SrCa2O3 (P-3m1)
functional: MACE-MPA-0+D3(BJ) (machine-learned potential)
ΔH_f: -3.1 eV atom⁻¹

Zr4NiSn (I422), on the lattice of Zr4NiGe
functional: GGA-PBEsol
density of states within about 0.2 eV of the Fermi energy: 1.078 states/eV per atom
free-carrier plasma energy averaged over all directions: 2.677 eV
intraband plasma energy for polarisation parallel to the basal plane: 2.451 eV
ħω_p,c: 3.079 eV
ρ × λ (directional average): 17.97 10⁻¹⁶ Ω m²
ρλ figure of merit for basal-plane transport: 20.15 10⁻¹⁶ Ω m²

Ge3Si11 (R3m)
functional: GGA-PBEsol
minimum optical phonon frequency ω_min at the Γ point (imaginary modes negative): 51.91 cm⁻¹
orientation-averaged phonon thermal conductivity at 300 K: 54.98 W/m-K
κ_ph(300 K) perpendicular to the c axis: 60.96 W/m-K
lattice thermal conductivity parallel to c (300 K): 43.03 W/m-K
Tr(κ_L)/3 at 300 K with zero isotopic mass variance: 61.02 W/m-K

Au2ZnSiSe2Te2 (C2)
functional: GGA-PBEsol
remark: doubtful
m_e*: 0.38 mₑ